NbN (space group Fm-3m), uniaxial tension along [111] superimposed on a constant hydrostatic tensile stress of 2 GPa, other stress components relaxed, stress and strain relative to the hydrostatic state; r2SCAN (remark: in r2SCAN the structure is unstable, or nearly so, even before it's strained); separation of the niobium–nitrogen neighbours most extended by the load at 27.5% applied tensile strain: 2.332 Å; separation of the niobium–nitrogen neighbours most extended by the load at 30% applied tensile strain: 2.350 Å; separation of the niobium–nitrogen neighbours most extended by the load at 32.5% applied tensile strain: 2.369 Å; separation of the niobium–nitrogen neighbours most extended by the load at 35% applied tensile strain: 2.390 Å; separation of the niobium–nitrogen neighbours most extended by the load at 37.5% applied tensile strain: 2.412 Å; separation of the niobium–nitrogen neighbours most extended by the load at 40% applied tensile strain: 2.434 Å